Calculated properties

Calculations on Ag4CdGe2S7 (Cc) with r2SCAN meta-GGA (remark: signs depend on the cell's orientation) yield a piezoelectric stress coefficient (e31) of 0.16 C/m², a piezoelectric stress coefficient (e32) of -0.21 C/m², a piezoelectric stress coefficient (e33) of -0.18 C/m² and a piezoelectric stress coefficient (e35) of 0.24 C/m².